Computed values

RbPtO2 [Cmcm] by r2SCAN shifted to the HSE06 gap → E_onset (direct absorption, α = 10/μm) 1.67 eV, photovoltaic efficiency limit of a 0.5 μm film from direct optical transitions 29.3 %
HfZrRu₂ [P4/mmm] by r2SCAN → DOS at the Fermi level (SOC included) 0.20 per eV per atom, spin-orbit-corrected cohesive energy E_coh 6.75 eV/atom
Tl2PtBrCl5 [I4mm] by r2SCAN+rVV10 shifted to the HSE06 gap → calculated optical absorption onset relative to E_g 0.86 eV, E_onset (direct absorption, α = 10/μm) 3.55 eV, α_direct at λ = 589 nm 0.00 per μm, photovoltaic efficiency limit of a 0.5 μm film from direct optical transitions 5.8 %
La₂Au₄Zn₃In [P-4m2] by r2SCAN → ε_2 at 0.5 eV excluding the intraband (Drude) term 103, ε_2 at 0.75 eV excluding the intraband (Drude) term 62, ε_2 at 1 eV excluding the intraband (Drude) term 41, ε_2 at 1.25 eV excluding the intraband (Drude) term 24, ε_2 at 1.5 eV excluding the intraband (Drude) term 23, ε_2 at 2 eV excluding the intraband (Drude) term 12
Tl₃Mo₁₀O₃₀ [C2/m] by r2SCAN+U → DOS at the Fermi level (SOC included) 0.013 per eV per atom
Cs₂VI₂Br₄ [I4/mmm] by r2SCAN+U+rVV10 → principal EFG component V_zz at the Br site 24.5 ×10²¹ V/m², EFG asymmetry parameter η at the Br site 0.15, Br NQCC (absolute value) 183 MHz, maximum bromine nuclear quadrupole resonance (NQR) frequency 91.7 MHz
Ce₃ThPu₂N₆ [C2/m] by r2SCAN → DOS at the Fermi level (SOC included) 0.69 per eV per atom
SrBi₂As₂ [R-3m] by r2SCAN+rVV10 → mean atoms-in-molecules (AIM) basin volume for Sr 20.4 Å^3, mean atoms-in-molecules (AIM) basin volume for Bi 31.7 Å^3, mean atoms-in-molecules (AIM) basin volume for As 33.2 Å^3
Sc₄Pd₇Ge₆ [Im-3m] by r2SCAN → K_0 134 GPa
YMg₄Cu₂ [Cmmm] by r2SCAN → formation enthalpy -0.09 eV/atom
HgInZrI₆ [P312] by r2SCAN+rVV10 shifted to the HSE06 gap → ordinary refractive index at 589 nm 2.42, n_c(589 nm) 2.50
Cs₄PoSe [P4/mmm] by r2SCAN+rVV10 shifted to the HSE06 gap → long-wavelength index of refraction 1.94, high-frequency relative permittivity 3.77, refractive index at a wavelength of 589 nm 2.09, Δn (long-wavelength limit) 0.011, birefringence (λ = 589 nm) 0.014, E_onset (direct absorption, α = 1/μm) 2.86 eV
YScRuPt [P4mm] by r2SCAN → calculated band-gap energy (incl. SOC) 0.00 eV
HfRhSi [Pnma] by r2SCAN → number of electrons in occupied 5d states per Hf atom 3.1, centroid of the occupied Hf 5d PDOS (E_F = 0) -2.67 eV, number of electrons in occupied 4d states per Rh atom 8.3, centroid of the occupied Rh 4d PDOS (E_F = 0) -3.33 eV, number of electrons in occupied 3p states per Si atom 3.0, centroid of the occupied Si 3p PDOS (E_F = 0) -3.76 eV
Ba₆NiPd₂Au [R3] by r2SCAN → number of electrons in occupied 5p states per Ba atom 6.0, centroid of the occupied Ba 5p PDOS (E_F = 0) -14.12 eV, number of electrons in occupied 3d states per Ni atom 9.2, centroid of the occupied Ni 3d PDOS (E_F = 0) -1.21 eV, number of electrons in occupied 4d states per Pd atom 9.7, centroid of the occupied Pd 4d PDOS (E_F = 0) -2.71 eV
Sr₄Ca₃Ag₂ [C2/m] by r2SCAN (remark: metallic, and in good metals electrons carry most of the heat) → K/G 2.63, v_l 3.01 km s⁻¹, speed of sound (transverse waves) 1.51 km s⁻¹, average elastic wave velocity v_m 1.69 km s⁻¹, Debye temperature T_D 146 K, theoretical minimum κ_L 0.28 W m⁻¹ K⁻¹